First-principles data

## NiO/MgO/MgO/Ag(100) at −0.2% strain
PBE+U results
workfunction: 3.63 eV
E_ordering: 63.8 meV
film stress: -1.76 N/m
W_sep: 0.382 J/m2

## BiO6PPb2 (Pnma, No. 62)
DFT-r2SCAN results
E_f: -1.77 eV atom⁻¹

## Cd3Cl2O2 (P21/c, No. 14)
r²SCAN+rVV10 results
E_f: -1.28 eV atom⁻¹

## 1.2-µm-thick AlAs layer doped at 2 × 10¹⁵ cm⁻³
VASP (mBJ) results
reverse bias at breakdown: 59.3 V
v_drift of electrons at breakdown: 0.630 10⁷ cm/s
E(αp = 10⁴ cm⁻¹): 0.589 MV/cm

## Al6Ga30N36:C
HSE06 level and multiphonon plus radiative capture, with detailed balance results
deep-level transient spectroscopy (DLTS) peak temperature: 475 K

## sulvanite Cu3NbS4 (P-43m)
HSE06+D3 results
E_f: -0.62 eV atom⁻¹

## manganese iron gallium germanide (Mn3Fe6Ga3Ge2) (P-6m2, No. 187)
DFT-r2SCAN results
D_calc: 7.29 g/cc
signed distance to the hull of all other phases (positive above): 123 meV/atom
cohesive energy Ec: 3.89 eV atom⁻¹
DOS(EF): 0.42 per eV per atom

## WS2:Nb (N_Nb = 10^20.7 cm⁻³, T_growth = 1100 °C, anion share = 0.8)
VASP (PBEsol) results
remark: an upper limit
common logarithm of the compensating charge per cubic centimetre: 12

## TlSc2InS4 (R-3m)
r²SCAN+rVV10 results
E_f: -1.54 eV atom⁻¹

## Li2SnF6 (P-31m)
DFT-HSE06 results
calculated band-gap energy: 7.88 eV

## cesium thallium fluoride (CsTlF2) (P21/c, No. 14), (100) face
r²SCAN+rVV10 results
specific surface energy: 0.20 J/m2

## thallium scandium selenide (TlScSe2) (P63/mmc, No. 194), (0001) face
r²SCAN+rVV10 results
IP: 4.02 eV

## GeLi2O3 (C2/m, No. 12)
DFT-r2SCAN results
hydrogenic donor ionization energy ED: 55.85 meV
aB* of a hydrogen-like donor: 9.3 Å
total (electronic + ionic) dielectric constant ε0 for screening of a point charge: 13.8

## ZnTe–CdTe alloy (1% CdTe) with As and O doping concentrations of 10^17.5 and 10^17.4 cm⁻³, respectively, grown at 700 °C with anion share 0
Our DFT code (r²SCAN) results
remark: an upper limit
common logarithm of the compensating charge per cubic centimetre: 12

## orthorhombic perovskite BaS3Zr
r²SCAN+rVV10 results
E_f: -2.16 eV atom⁻¹

## 1.5-µm-thick Ga4As3P layer doped at 1 × 10¹⁵ cm⁻³
DFT-PBEsol results
mixing energy relative to the binary end members: 6.2 meV/atom